Computed values

compound & space group & measured & theory & result \\
\hline
hexagonal titanium(IV) carbide & P6$_3$/mmc & TiC (Fm-3m): bulk modulus = 240 GPa & r²SCAN & K$_0$ 256 GPa \\
cubic BeHg$_3$Te$_4$ & P$\bar{4}$3m & - & r²SCAN+rVV10 & mass density 7.46 g/cm³; energy relative to the most stable decomposition products 28 meV atom⁻¹; cohesive energy E$_c$ 2.22 eV per atom \\
tetragonal AlCuSi$_2$P$_4$ & I$\bar{4}$ & - & r²SCAN & ε$_∞$ (r2SCAN) 10.42 \\
(110)-oriented tetragonal GaSc$_2$Si$_2$ surface & P4/mbm & - & r²SCAN & work function Φ 3.9 eV \\